Relaxed structures from a DFT study of Ag on Pd's site in free-standing monolayer PdS2 (pentagonal)

They can include metastable forms and reference structures, such as a clean host or a free molecule. Learned potentials proposed many of the starting structures, and made any amorphous part.

A slab (AgPd23S48, charge +2, net moment 1 μB), relaxed in r2SCAN+rVV10:
72
Lattice="16.2222 11.0517 0 -16.2222 11.0517 0 0 0 17" pbc="T T F"
S -13.553 9.438 7.788
S -8.128 9.52 7.824
S -11.873 12.295 7.771
S -6.535 12.284 7.849
S -8.131 15.049 7.841
S 2.678 15.03 7.849
S 4.289 17.771 7.817
S -1.128 1.238 7.911
S -2.719 3.991 7.901
S 2.674 4.006 7.865
S -6.534 6.751 7.851
S -1.135 6.755 7.86
S 4.266 6.76 7.856
S 9.68 6.76 7.872
S -2.724 9.523 7.858
S 2.681 9.519 7.854
S 8.084 9.514 7.872
S 13.481 9.511 7.878
S -1.128 12.28 7.855
S 4.274 12.279 7.858
S 9.683 12.282 7.876
S -2.724 15.048 7.854
S 8.09 15.038 7.868
S -1.127 17.807 7.867
Pd -11.395 8.89 8.44
Pd 4.835 3.383 8.476
Pd -8.687 6.142 8.488
Pd -3.283 6.148 8.517
Pd 7.53 6.145 8.499
Pd 2.118 6.16 8.517
Pd -5.985 8.907 8.488
Pd -0.577 8.911 8.499
Pd 4.828 8.909 8.511
Pd 10.234 8.908 8.519
Ag -14.095 11.669 8.497
Pd -8.686 11.676 8.474
Pd -3.28 11.674 8.5
Pd 2.126 11.671 8.504
Pd 7.531 11.668 8.508
Pd 12.937 11.666 8.533
Pd -5.983 14.434 8.492
Pd -0.577 14.433 8.498
Pd 4.828 14.431 8.508
Pd 10.237 14.435 8.518
Pd -3.279 17.197 8.513
Pd 2.134 17.183 8.49
Pd -0.584 19.959 8.532
Pd -0.576 3.399 8.561
S 5.378 5.534 9.144
S -9.252 8.299 9.102
S -3.838 8.304 9.138
S -10.844 11.051 9.091
S -5.432 11.06 9.132
S -9.231 13.83 9.132
S -3.832 13.827 9.139
S 6.975 13.819 9.149
S -5.429 16.582 9.14
S 5.387 16.587 9.146
S 1.579 19.339 9.141
S -3.842 2.771 9.182
S 1.581 2.847 9.209
S -5.437 5.539 9.153
S -0.038 5.569 9.188
S 1.573 8.313 9.159
S 6.975 8.294 9.156
S 16.127 11.048 9.229
S -0.023 11.063 9.15
S 5.38 11.063 9.153
S 10.786 11.058 9.161
S 1.571 13.824 9.155
S -0.014 16.582 9.154
S -3.841 19.344 9.17

A slab (AgPd23S48, charge +1), relaxed in r2SCAN+rVV10:
72
Lattice="16.2222 11.0517 0 -16.2222 11.0517 0 0 0 17" pbc="T T F"
S 2.679 4.007 7.835
S -1.144 6.766 7.835
S 4.27 6.765 7.837
S -13.55 9.428 7.822
S -11.866 12.288 7.773
S -8.119 15.052 7.847
S -1.136 1.235 7.902
S -2.727 3.989 7.88
S -6.539 6.75 7.861
S 9.688 6.758 7.883
S -8.128 9.523 7.852
S -2.73 9.529 7.861
S 2.683 9.53 7.857
S 8.089 9.518 7.871
S 13.477 9.498 7.902
S -6.53 12.28 7.872
S -1.133 12.289 7.895
S 4.275 12.284 7.894
S 9.681 12.283 7.875
S -2.727 15.044 7.908
S 2.676 15.031 7.918
S 8.084 15.04 7.888
S -1.129 17.802 7.926
S 4.29 17.763 7.88
Pd -0.58 3.4 8.537
Pd 4.837 3.384 8.46
Pd -8.685 6.143 8.528
Pd -3.286 6.148 8.503
Pd 7.534 6.147 8.503
Pd 2.118 6.161 8.488
Pd -11.392 8.888 8.478
Pd -5.986 8.905 8.509
Pd -0.581 8.913 8.501
Pd 4.831 8.91 8.508
Pd 10.234 8.91 8.538
Ag -14.095 11.67 8.49
Pd -8.684 11.679 8.499
Pd -3.283 11.674 8.534
Pd 2.125 11.671 8.538
Pd 7.534 11.667 8.528
Pd 12.934 11.662 8.533
Pd -5.983 14.432 8.526
Pd 10.236 14.436 8.526
Pd -0.579 14.433 8.565
Pd 4.832 14.429 8.558
Pd -3.283 17.194 8.56
Pd 2.133 17.182 8.559
Pd -0.586 19.96 8.564
S 5.377 5.535 9.127
S -9.247 8.303 9.143
S 1.572 8.306 9.146
S -10.843 11.055 9.108
S -9.232 13.84 9.138
S -3.841 2.77 9.176
S 1.58 2.853 9.178
S -5.433 5.54 9.167
S -0.041 5.571 9.152
S -3.836 8.299 9.152
S 6.978 8.296 9.162
S -5.433 11.055 9.173
S -0.027 11.055 9.179
S 5.386 11.054 9.178
S 10.784 11.066 9.178
S 16.126 11.058 9.227
S -3.84 13.822 9.198
S 1.568 13.814 9.217
S 6.984 13.817 9.192
S -5.437 16.583 9.187
S -0.017 16.583 9.223
S 5.398 16.581 9.205
S -3.849 19.344 9.209
S 1.575 19.344 9.186

A slab (AgPd23S48, net moment 1 μB), relaxed in r2SCAN+rVV10:
72
Lattice="16.2222 11.0517 0 -16.2222 11.0517 0 0 0 17" pbc="T T F"
S -11.863 12.334 7.601
S -13.576 9.407 7.694
S -8.115 9.511 7.742
S -6.529 6.743 7.832
S -2.726 9.515 7.827
S -6.514 12.288 7.775
S -1.13 12.284 7.825
S 2.682 15.017 7.836
S -8.118 15.065 7.794
S -2.725 15.051 7.831
S 4.273 17.762 7.792
S 2.646 4.01 7.899
S -1.138 6.753 7.873
S 4.273 6.762 7.861
S 9.685 6.766 7.862
S 2.685 9.522 7.859
S 8.088 9.521 7.888
S 4.281 12.274 7.87
S 9.687 12.278 7.914
S 8.095 15.033 7.869
S -1.134 17.818 7.865
S -2.71 3.972 7.962
S 13.49 9.528 7.958
S -1.12 1.221 8.087
Pd -11.402 8.886 8.335
Pd 4.839 3.391 8.418
Pd -5.983 8.906 8.449
Pd -8.672 11.667 8.369
Pd -8.685 6.146 8.467
Pd -3.285 6.144 8.53
Pd 7.535 6.147 8.495
Pd 2.129 6.174 8.525
Pd -0.582 8.916 8.494
Pd 4.831 8.908 8.52
Pd 10.231 8.906 8.549
Ag -14.098 11.672 8.491
Pd -3.28 11.671 8.466
Pd 2.125 11.671 8.501
Pd 7.531 11.671 8.538
Pd -5.979 14.436 8.457
Pd -0.58 14.434 8.483
Pd 4.833 14.426 8.505
Pd -3.283 17.194 8.509
Pd 2.122 17.167 8.477
Pd 12.925 11.674 8.632
Pd 10.235 14.435 8.553
Pd -0.585 19.951 8.587
Pd -0.569 3.403 8.662
S -10.85 11.069 8.913
S -9.261 8.317 9.033
S -9.236 13.814 9.046
S 5.386 5.524 9.139
S -3.842 8.307 9.131
S -5.436 11.063 9.091
S -0.03 11.067 9.132
S -3.836 13.821 9.117
S 1.567 13.819 9.143
S -5.433 16.576 9.143
S -0.022 16.58 9.142
S 5.39 16.589 9.121
S 1.606 19.329 9.104
S -5.44 5.547 9.169
S -0.023 5.579 9.204
S 1.568 8.323 9.165
S 6.976 8.291 9.174
S 5.381 11.058 9.178
S 10.768 11.054 9.229
S 6.977 13.827 9.174
S -3.852 19.329 9.21
S -3.854 2.78 9.257
S 1.604 2.88 9.307
S 16.12 11.009 9.399

A slab (AgPd23S48, charge +1), relaxed in HSE06:
72
Lattice="16.2796 11.0471 0 -16.2796 11.0471 0 0 0 17" pbc="T T F"
S -13.595 9.436 7.836
S -11.926 12.276 7.813
S -1.148 1.242 7.903
S -2.728 3.989 7.898
S 2.701 4.004 7.861
S -6.567 6.747 7.869
S -1.156 6.761 7.861
S 4.276 6.758 7.861
S 9.712 6.755 7.885
S -8.151 9.519 7.859
S -2.732 9.52 7.873
S 2.7 9.52 7.872
S 8.125 9.513 7.879
S 13.533 9.496 7.903
S -6.563 12.273 7.876
S -1.145 12.28 7.89
S 4.284 12.274 7.888
S 9.71 12.278 7.882
S -8.143 15.046 7.854
S -2.732 15.036 7.894
S 2.693 15.025 7.896
S 8.123 15.033 7.888
S -1.14 17.798 7.909
S 4.3 17.761 7.867
Pd -0.581 3.4 8.536
Pd 4.857 3.382 8.469
Pd -8.715 6.14 8.508
Pd -3.299 6.146 8.507
Pd 7.56 6.145 8.497
Pd 2.124 6.157 8.497
Pd -11.434 8.884 8.465
Pd -6.007 8.902 8.5
Pd -0.582 8.909 8.5
Pd 4.849 8.906 8.504
Pd 10.271 8.906 8.524
Ag -14.146 11.665 8.497
Pd -8.713 11.673 8.495
Pd -3.295 11.669 8.517
Pd 2.133 11.666 8.518
Pd 7.561 11.663 8.514
Pd 12.979 11.659 8.519
Pd -6.004 14.427 8.507
Pd -0.582 14.427 8.53
Pd 4.848 14.423 8.527
Pd 10.272 14.43 8.518
Pd -3.294 17.187 8.533
Pd 2.142 17.176 8.522
Pd -0.591 19.951 8.544
S -5.448 5.539 9.145
S 5.405 5.532 9.114
S -0.035 5.567 9.145
S -9.289 8.298 9.111
S -3.859 8.298 9.132
S 1.571 8.304 9.132
S 6.998 8.295 9.139
S -10.868 11.043 9.099
S -5.445 11.053 9.142
S -0.019 11.057 9.147
S 5.412 11.053 9.146
S 10.832 11.061 9.149
S -9.269 13.834 9.115
S -5.446 16.577 9.148
S 1.567 19.333 9.148
S -3.862 2.768 9.154
S 1.58 2.846 9.163
S 16.194 11.059 9.187
S -3.86 13.819 9.155
S 1.566 13.814 9.163
S 6.998 13.814 9.153
S -0.008 16.577 9.167
S 5.422 16.574 9.156
S -3.868 19.335 9.171

A slab (AgPd23S48, net moment 1 μB), relaxed in HSE06:
72
Lattice="16.2796 11.0471 0 -16.2796 11.0471 0 0 0 17" pbc="T T F"
S -11.908 12.326 7.636
S -13.609 9.398 7.719
S -6.56 6.738 7.846
S -8.139 9.505 7.762
S -2.728 9.51 7.84
S -6.546 12.283 7.785
S -1.139 12.277 7.838
S -2.727 15.044 7.844
S -8.141 15.059 7.811
S 4.281 17.757 7.82
S 2.668 4.014 7.909
S -1.151 6.75 7.888
S 4.283 6.76 7.88
S 9.711 6.763 7.88
S 2.702 9.518 7.877
S 8.122 9.517 7.91
S 4.289 12.27 7.888
S 9.711 12.272 7.937
S 2.699 15.013 7.855
S 8.129 15.025 7.889
S -1.147 17.807 7.879
S -2.722 3.974 7.972
S 13.54 9.522 7.973
S -1.144 1.222 8.084
Pd 4.859 3.393 8.423
Pd -11.437 8.882 8.351
Pd -6.004 8.903 8.444
Pd -8.7 11.663 8.373
Pd -8.716 6.142 8.468
Pd -3.298 6.144 8.53
Pd 7.562 6.146 8.496
Pd 2.137 6.172 8.521
Pd -0.584 8.911 8.492
Pd 4.848 8.906 8.522
Ag -14.147 11.666 8.498
Pd -3.291 11.666 8.457
Pd 2.133 11.667 8.5
Pd 7.556 11.667 8.543
Pd -6 14.43 8.451
Pd -0.582 14.427 8.48
Pd 4.849 14.422 8.508
Pd -3.296 17.187 8.507
Pd 2.129 17.161 8.481
Pd -0.577 3.404 8.646
Pd 10.266 8.903 8.552
Pd 12.966 11.67 8.627
Pd 10.27 14.43 8.555
Pd -0.593 19.941 8.581
S -10.869 11.064 8.914
S -9.293 8.312 9.025
S -9.273 13.81 9.03
S 5.412 5.527 9.125
S -3.863 8.308 9.11
S 1.566 8.32 9.146
S -5.446 11.06 9.064
S -0.023 11.064 9.112
S -3.857 13.816 9.092
S 1.564 13.815 9.124
S -5.446 16.57 9.124
S -0.017 16.573 9.123
S 5.417 16.583 9.11
S 1.598 19.32 9.093
S -3.874 2.781 9.237
S -5.453 5.548 9.152
S -0.016 5.575 9.179
S 6.993 8.289 9.159
S 5.405 11.057 9.163
S 10.812 11.051 9.216
S 6.993 13.823 9.159
S -3.873 19.321 9.192
S 1.594 2.886 9.28
S 16.175 11.009 9.364

A slab (AgPd23S48, charge -1), relaxed in r2SCAN+rVV10:
72
Lattice="16.2222 11.0517 0 -16.2222 11.0517 0 0 0 17" pbc="T T F"
S -11.818 12.377 7.369
S -13.618 9.386 7.631
S -8.111 9.496 7.62
S -6.501 12.299 7.642
S -8.117 15.079 7.713
S -6.523 6.726 7.801
S 4.284 6.761 7.835
S 9.688 6.779 7.844
S -2.72 9.502 7.763
S 2.689 9.523 7.84
S -1.121 12.287 7.755
S 2.686 15.014 7.817
S -2.717 15.067 7.772
S 4.25 17.765 7.768
S 2.619 4.008 7.9
S -1.141 6.731 7.886
S 8.089 9.53 7.921
S 4.289 12.276 7.876
S 8.104 15.021 7.891
S -1.137 17.835 7.865
S 13.495 9.545 8.047
S 9.693 12.273 7.998
S -2.701 3.95 8.063
Pd -11.418 8.897 8.229
Pd -8.661 11.66 8.219
S -1.108 1.186 8.303
Pd 4.839 3.393 8.322
Pd -8.685 6.146 8.429
Pd -5.985 8.905 8.363
Pd -3.275 11.667 8.37
Pd -5.977 14.438 8.367
Pd -0.581 14.436 8.437
Pd 7.539 6.146 8.462
Pd 2.145 6.18 8.504
Pd -0.583 8.911 8.458
Pd 4.831 8.904 8.512
Ag -14.096 11.67 8.509
Pd 2.126 11.67 8.473
Pd 4.833 14.429 8.503
Pd -3.288 17.195 8.492
Pd 2.106 17.16 8.471
Pd -3.286 6.143 8.553
Pd 10.227 8.902 8.586
Pd 7.527 11.673 8.584
Pd 10.236 14.436 8.615
S -10.86 11.104 8.698
Pd -0.587 19.947 8.663
Pd -0.553 3.394 8.77
Pd 12.911 11.68 8.765
S -9.268 8.337 8.928
S -9.239 13.799 8.93
S -5.439 11.07 8.968
S -3.838 13.813 9.027
S 5.39 5.51 9.102
S -3.851 8.323 9.081
S 1.566 8.331 9.143
S -0.037 11.067 9.073
S 1.561 13.815 9.11
S -5.438 16.562 9.104
S -0.036 16.575 9.128
S 5.391 16.605 9.091
S 1.63 19.327 9.093
S -5.448 5.563 9.182
S 0.002 5.581 9.217
S 6.968 8.277 9.176
S 5.371 11.053 9.192
S 6.969 13.835 9.2
S -3.859 19.311 9.248
S 10.748 11.038 9.323
S -3.864 2.791 9.365
S 1.647 2.907 9.37
S 16.066 10.958 9.631

A slab (AgPd23S48, charge -1, net moment 2 μB), relaxed in r2SCAN+rVV10:
72
Lattice="16.2222 11.0517 0 -16.2222 11.0517 0 0 0 17" pbc="T T F"
S -11.856 12.336 7.603
S -13.574 9.404 7.686
S -8.103 9.512 7.799
S 4.276 17.753 7.782
S 2.647 4.01 7.93
S -6.518 6.75 7.887
S -1.139 6.752 7.934
S 4.275 6.758 7.904
S 9.692 6.765 7.918
S -2.737 9.518 7.925
S 2.681 9.514 7.911
S 8.091 9.518 7.936
S -6.503 12.293 7.854
S -1.132 12.274 7.884
S 4.279 12.264 7.895
S 9.693 12.282 7.948
S -2.74 15.048 7.906
S 2.679 15.005 7.858
S 8.102 15.033 7.907
S -8.112 15.06 7.869
S -1.139 17.807 7.867
S -2.724 3.983 8.02
S 13.473 9.531 7.982
S -1.12 1.219 8.093
Pd -11.4 8.883 8.336
Pd -8.674 11.671 8.417
Pd 4.838 3.388 8.45
Pd -8.687 6.15 8.49
Pd 7.535 6.152 8.546
Pd -5.98 8.912 8.528
Ag -14.094 11.665 8.491
Pd 2.125 11.665 8.541
Pd -5.975 14.442 8.543
Pd -0.591 14.425 8.532
Pd 4.833 14.421 8.524
Pd 2.121 17.162 8.47
Pd -3.291 6.148 8.602
Pd 2.129 6.167 8.565
Pd -0.592 8.908 8.57
Pd 4.832 8.906 8.564
Pd 10.234 8.911 8.596
Pd -3.286 11.672 8.553
Pd 7.531 11.676 8.569
Pd 10.238 14.439 8.6
Pd -3.289 17.198 8.558
Pd -0.599 19.942 8.588
Pd -0.581 3.393 8.694
Pd 12.919 11.676 8.656
S -10.856 11.063 8.905
S -9.253 8.316 9.077
S -9.229 13.809 9.116
S -0.022 16.587 9.148
S 5.385 16.588 9.113
S 1.605 19.327 9.085
S -5.446 5.548 9.23
S 5.386 5.521 9.171
S -0.023 5.572 9.25
S -3.846 8.307 9.228
S 1.571 8.316 9.214
S 6.989 8.294 9.23
S -5.439 11.067 9.179
S -0.029 11.068 9.191
S 5.382 11.059 9.198
S -3.834 13.825 9.211
S 1.569 13.819 9.171
S 6.988 13.831 9.212
S -5.431 16.588 9.213
S -3.855 2.777 9.308
S 1.603 2.867 9.317
S 10.768 11.06 9.268
S -3.847 19.338 9.254
S 16.116 11.005 9.397

A slab (AgPd23S48, charge -1), relaxed in HSE06:
72
Lattice="16.2796 11.0471 0 -16.2796 11.0471 0 0 0 17" pbc="T T F"
S -11.847 12.384 7.374
S -13.649 9.358 7.637
S -8.128 9.493 7.646
S -6.521 12.295 7.698
S -6.555 6.727 7.806
S -2.721 9.503 7.813
S -1.132 12.279 7.826
S -8.129 15.072 7.763
S -2.719 15.053 7.845
S 4.25 17.758 7.796
S 2.639 4.011 7.912
S -1.148 6.736 7.903
S 4.296 6.761 7.875
S 9.718 6.768 7.891
S 2.703 9.52 7.883
S 8.122 9.518 7.944
S 4.289 12.269 7.905
S 2.697 15.006 7.857
S 8.135 15.015 7.884
S -1.151 17.814 7.904
S -2.708 3.951 8.048
S 9.714 12.263 7.991
S 13.547 9.536 8.077
Pd -11.454 8.89 8.232
Pd -8.688 11.654 8.23
S -1.131 1.178 8.312
Pd 4.862 3.397 8.327
Pd -8.717 6.144 8.416
Pd -6.004 8.9 8.374
Pd -3.286 11.661 8.423
Pd -5.995 14.431 8.415
Pd -3.296 6.137 8.541
Pd 7.566 6.143 8.49
Pd 2.153 6.176 8.511
Pd -0.583 8.906 8.485
Pd 4.848 8.904 8.532
Ag -14.152 11.667 8.493
Pd 2.133 11.664 8.506
Pd -0.581 14.427 8.486
Pd 4.85 14.424 8.506
Pd -3.3 17.186 8.53
Pd 2.112 17.153 8.492
Pd 10.261 8.898 8.596
Pd 7.552 11.668 8.572
Pd 10.269 14.428 8.584
Pd -0.562 3.393 8.75
S -10.883 11.102 8.68
Pd -0.595 19.933 8.678
Pd 12.953 11.675 8.754
S -9.302 8.329 8.914
S -9.282 13.788 8.924
S -5.45 11.06 8.989
S 5.417 5.513 9.11
S -5.46 5.555 9.142
S -3.872 8.31 9.077
S 1.565 8.322 9.147
S -0.025 11.058 9.101
S -3.858 13.806 9.067
S 1.565 13.81 9.129
S -5.451 16.559 9.13
S -0.028 16.57 9.142
S 5.419 16.596 9.072
S 1.629 19.319 9.091
S 0.009 5.573 9.189
S 6.986 8.277 9.175
S 5.401 11.055 9.182
S 6.992 13.832 9.165
S -3.884 19.308 9.249
S -3.888 2.794 9.318
S 10.787 11.041 9.294
S 1.63 2.925 9.36
S 16.11 10.948 9.626

A slab (AgPd23S48, charge -2, net moment 1 μB), relaxed in r2SCAN+rVV10:
72
Lattice="16.2222 11.0517 0 -16.2222 11.0517 0 0 0 17" pbc="T T F"
S -11.853 12.393 7.268
S -8.104 9.487 7.523
S -13.656 9.389 7.588
S -6.494 12.309 7.611
S -8.115 15.088 7.672
S 4.232 17.753 7.689
S -6.513 6.717 7.798
S 4.274 6.761 7.839
S -2.708 9.501 7.805
S -1.105 12.298 7.792
S 2.671 15.007 7.805
S -2.711 15.078 7.821
S 2.595 4.018 7.906
S 9.691 6.79 7.903
S 2.68 9.523 7.876
S 4.286 12.264 7.885
S 8.107 15.002 7.892
S -1.127 17.854 7.928
S -1.125 6.733 7.966
S 8.089 9.523 7.973
Pd -11.442 8.89 8.121
Pd -8.665 11.655 8.119
S 9.698 12.268 8.084
S -2.688 3.948 8.182
S 13.501 9.556 8.177
Pd 4.818 3.389 8.262
Pd -5.986 8.906 8.331
S -1.095 1.191 8.426
Pd -8.689 6.142 8.377
Pd -3.271 11.676 8.388
Pd -5.978 14.441 8.363
Pd 7.533 6.141 8.468
Pd 2.144 6.184 8.544
Pd -0.571 8.92 8.516
Pd 4.821 8.896 8.54
Ag -14.101 11.67 8.49
Pd 2.125 11.672 8.504
Pd -0.571 14.448 8.476
Pd 4.82 14.424 8.487
Pd 2.107 17.16 8.458
Pd -3.282 6.151 8.619
S -10.878 11.1 8.568
Pd 7.522 11.669 8.626
Pd -3.283 17.204 8.558
Pd 10.231 8.904 8.665
Pd 10.238 14.439 8.672
Pd -0.568 19.955 8.746
S -9.285 8.345 8.812
S -9.253 13.785 8.839
Pd -0.531 3.401 8.87
S -5.447 11.073 8.928
Pd 12.916 11.69 8.886
S 5.376 16.613 9.028
S 5.376 5.488 9.086
S -3.855 8.34 9.112
S -0.035 11.079 9.122
S -3.836 13.818 9.054
S 1.572 13.821 9.132
S -5.438 16.553 9.129
S 1.657 19.328 9.092
S -5.457 5.576 9.199
S 1.577 8.336 9.199
S 6.959 8.267 9.204
S 5.355 11.048 9.219
S 6.959 13.846 9.201
S -0.02 16.583 9.174
S 0.017 5.589 9.306
S 1.681 2.898 9.402
S 10.747 11.039 9.406
S -3.853 19.309 9.354
S -3.865 2.808 9.478
S -0.119 22.006 9.732

A slab (AgPd23S48, net moment 1 μB), relaxed in HSE06:
72
Lattice="16.2796 11.0471 0 -16.2796 11.0471 0 0 0 17" pbc="T T F"
S -11.906 12.33 7.648
S -13.605 9.403 7.711
S -6.56 6.74 7.849
S -8.14 9.507 7.768
S -2.728 9.509 7.848
S -6.547 12.283 7.793
S -1.14 12.274 7.838
S -2.729 15.042 7.834
S 2.7 15.013 7.844
S -8.144 15.059 7.824
S 4.284 17.76 7.811
S 2.67 4.015 7.926
S -1.151 6.751 7.9
S 4.283 6.759 7.901
S 9.708 6.762 7.882
S 2.702 9.516 7.891
S 8.12 9.517 7.916
S 4.289 12.267 7.889
S 9.71 12.273 7.934
S 8.129 15.026 7.887
S -1.149 17.806 7.856
S -2.722 3.976 7.974
S 13.537 9.524 7.956
S -1.144 1.224 8.076
Pd 4.86 3.394 8.442
Pd -11.437 8.883 8.352
Pd -8.701 11.663 8.385
Pd -8.716 6.142 8.468
Pd -3.299 6.145 8.536
Pd 7.561 6.147 8.509
Pd 2.136 6.172 8.539
Pd -6.005 8.904 8.45
Pd -0.584 8.912 8.503
Pd 4.849 8.907 8.536
Pd 10.266 8.903 8.548
Ag -14.147 11.667 8.499
Pd -3.291 11.666 8.46
Pd 2.132 11.667 8.503
Pd 7.556 11.668 8.545
Pd -6 14.431 8.456
Pd -0.583 14.427 8.47
Pd 4.849 14.422 8.503
Pd -3.296 17.187 8.495
Pd 2.129 17.162 8.464
Pd -0.578 3.404 8.649
Pd 12.966 11.671 8.618
Pd 10.27 14.43 8.554
Pd -0.595 19.941 8.559
S -10.87 11.063 8.924
S -9.293 8.311 9.029
S -9.272 13.81 9.046
S 5.414 5.528 9.147
S -3.865 8.308 9.117
S -5.445 11.061 9.071
S -0.024 11.066 9.117
S -3.855 13.817 9.09
S 1.563 13.818 9.115
S -5.443 16.572 9.123
S -0.018 16.575 9.103
S 5.415 16.583 9.103
S 1.595 19.32 9.075
S -3.875 2.78 9.235
S -5.455 5.547 9.154
S -0.019 5.574 9.192
S 1.565 8.321 9.161
S 6.995 8.291 9.171
S 5.405 11.06 9.169
S 10.813 11.051 9.21
S 6.993 13.825 9.158
S -3.87 19.322 9.179
S 1.59 2.884 9.289
S 16.171 11.005 9.352

A slab (AgPd23S48, charge -1), relaxed in HSE06:
72
Lattice="16.2796 11.0471 0 -16.2796 11.0471 0 0 0 17" pbc="T T F"
S -11.85 12.391 7.357
S -13.651 9.365 7.623
S -8.125 9.49 7.624
S -6.522 12.298 7.66
S -6.552 6.721 7.82
S -2.718 9.496 7.797
S -1.128 12.277 7.789
S 2.704 15.005 7.838
S -8.133 15.079 7.75
S -2.718 15.059 7.801
S 4.254 17.758 7.779
S 2.635 4.014 7.927
S -1.148 6.729 7.927
S 4.296 6.762 7.896
S 9.713 6.777 7.897
S 2.706 9.517 7.898
S 4.296 12.266 7.923
S 8.138 15.011 7.922
S -1.154 17.824 7.883
S 8.12 9.524 7.988
S 9.713 12.264 8.049
S -2.711 3.949 8.097
S 13.544 9.545 8.097
Pd -11.454 8.893 8.211
Pd -8.685 11.655 8.202
S -1.134 1.179 8.345
Pd 4.86 3.397 8.327
Pd -8.718 6.145 8.425
Pd -6.003 8.902 8.361
Pd -3.283 11.661 8.382
Pd -5.995 14.433 8.383
Pd -0.581 14.429 8.446
Pd 7.564 6.144 8.501
Pd 2.153 6.178 8.534
Pd -0.583 8.906 8.485
Ag -14.148 11.666 8.498
Pd 2.133 11.666 8.502
Pd 4.849 14.426 8.515
Pd -3.299 17.187 8.508
Pd 2.113 17.154 8.467
Pd -3.296 6.139 8.569
Pd 4.847 8.903 8.56
Pd 10.261 8.898 8.625
Pd 7.549 11.671 8.621
Pd 10.269 14.43 8.635
S -10.88 11.104 8.653
Pd -0.595 19.935 8.676
Pd -0.561 3.392 8.785
Pd 12.951 11.677 8.798
S -9.303 8.335 8.897
S -9.28 13.786 8.907
S -5.448 11.067 8.952
S -3.855 13.807 9.02
S 5.418 5.507 9.123
S -3.872 8.32 9.074
S -0.03 11.064 9.08
S 1.56 13.815 9.106
S -5.447 16.554 9.113
S -0.029 16.57 9.109
S 5.414 16.604 9.07
S 1.631 19.318 9.073
S -5.462 5.564 9.173
S 0.01 5.573 9.219
S 1.562 8.326 9.164
S 6.983 8.273 9.207
S 5.394 11.055 9.216
S 6.984 13.837 9.202
S 10.788 11.035 9.343
S -3.88 19.3 9.257
S -3.889 2.796 9.372
S 1.636 2.922 9.376
S 16.115 10.942 9.643

A slab (AgPd23S48, charge +1), relaxed in rev-vdW-DF2:
72
Lattice="16.3053 11.1023 0 -16.3053 11.1023 0 0 0 17" pbc="T T F"
S -6.57 6.782 7.835
S -1.152 6.796 7.84
S 4.287 6.796 7.84
S -13.615 9.482 7.787
S -8.163 9.569 7.814
S -2.739 9.569 7.839
S 2.7 9.569 7.842
S -6.566 12.339 7.833
S -1.142 12.342 7.845
S -11.93 12.353 7.766
S -8.161 15.126 7.824
S -2.741 15.114 7.846
S 2.696 15.1 7.848
S 4.312 17.85 7.821
S -1.146 1.249 7.899
S -2.737 4.011 7.886
S 2.694 4.029 7.85
S 9.729 6.793 7.852
S 8.131 9.563 7.851
S 13.546 9.551 7.872
S 4.296 12.336 7.851
S 9.728 12.341 7.856
S 8.133 15.11 7.854
S -1.14 17.891 7.862
Pd -11.45 8.93 8.445
Pd 4.863 3.399 8.47
Pd -8.729 6.171 8.496
Pd -3.304 6.176 8.511
Pd 2.128 6.188 8.508
Pd 7.571 6.175 8.497
Pd -6.015 8.947 8.488
Pd 4.855 8.95 8.505
Pd 10.285 8.95 8.52
Pd -0.583 8.954 8.498
Ag -14.169 11.724 8.501
Pd -8.726 11.731 8.476
Pd -3.299 11.727 8.501
Pd 2.136 11.725 8.506
Pd 7.572 11.721 8.511
Pd 12.998 11.718 8.531
Pd -6.012 14.499 8.494
Pd -0.583 14.499 8.506
Pd 4.856 14.495 8.512
Pd 10.288 14.501 8.519
Pd -3.299 17.273 8.515
Pd 2.144 17.261 8.497
Pd -0.591 20.05 8.532
Pd -0.584 3.416 8.556
S 5.412 5.557 9.145
S -9.297 8.337 9.119
S -10.888 11.097 9.101
S -9.276 13.897 9.136
S -3.869 2.778 9.192
S 1.582 2.864 9.213
S -5.463 5.564 9.171
S -0.039 5.596 9.182
S -3.861 8.338 9.155
S 1.576 8.347 9.161
S 7.012 8.333 9.167
S -5.456 11.106 9.154
S -0.024 11.112 9.162
S 5.414 11.107 9.168
S 10.839 11.11 9.178
S 16.203 11.097 9.234
S -3.858 13.885 9.163
S 1.573 13.88 9.17
S 7.012 13.88 9.172
S -5.457 16.656 9.163
S -0.013 16.655 9.168
S 5.424 16.654 9.167
S -3.87 19.426 9.187
S 1.58 19.421 9.15

A slab (AgPd23S48, net moment 1 μB), relaxed in rev-vdW-DF2:
72
Lattice="16.3053 11.1023 0 -16.3053 11.1023 0 0 0 17" pbc="T T F"
S -11.923 12.394 7.601
S -13.639 9.452 7.689
S -8.154 9.558 7.736
S -6.566 6.776 7.824
S -2.736 9.562 7.822
S -6.552 12.349 7.768
S -1.138 12.343 7.821
S -8.158 15.137 7.793
S -2.737 15.123 7.827
S 2.699 15.09 7.833
S 4.292 17.847 7.789
S 2.664 4.036 7.89
S -1.15 6.787 7.872
S 4.294 6.797 7.859
S 9.731 6.8 7.861
S 2.703 9.57 7.857
S 8.131 9.568 7.888
S 4.3 12.333 7.867
S 9.732 12.337 7.914
S 8.139 15.103 7.866
S -1.145 17.901 7.858
S -2.727 3.995 7.959
S 13.557 9.574 7.95
S -1.135 1.231 8.073
Pd -11.458 8.928 8.342
Pd 4.864 3.407 8.424
Pd -6.015 8.948 8.45
Pd -8.716 11.721 8.375
Pd -8.729 6.173 8.469
Pd -3.304 6.175 8.538
Pd 2.141 6.203 8.527
Pd 7.574 6.176 8.502
Pd 4.856 8.95 8.528
Pd -0.585 8.957 8.499
Ag -14.17 11.725 8.496
Pd -3.296 11.725 8.468
Pd 2.136 11.725 8.507
Pd 7.569 11.725 8.547
Pd -6.01 14.502 8.462
Pd -0.584 14.5 8.488
Pd 4.857 14.493 8.511
Pd 2.132 17.247 8.481
Pd -3.301 17.274 8.515
Pd 10.283 8.947 8.557
Pd 12.988 11.728 8.636
Pd 10.287 14.502 8.561
Pd -0.592 20.043 8.583
Pd -0.576 3.42 8.66
S -10.9 11.116 8.929
S -9.308 8.352 9.047
S -3.867 8.346 9.144
S -5.46 11.111 9.1
S -0.027 11.115 9.146
S -9.287 13.874 9.062
S -3.859 13.881 9.13
S 5.422 16.663 9.136
S 1.609 19.416 9.113
S 5.416 5.548 9.155
S -5.467 5.572 9.184
S -0.02 5.602 9.216
S 7.008 8.326 9.19
S 1.573 8.359 9.178
S 5.411 11.107 9.194
S 10.825 11.101 9.247
S 1.571 13.88 9.156
S 7.009 13.889 9.189
S -5.458 16.649 9.159
S -0.02 16.654 9.154
S -3.874 19.415 9.224
S -3.878 2.791 9.273
S 1.606 2.893 9.309
S 16.197 11.057 9.399
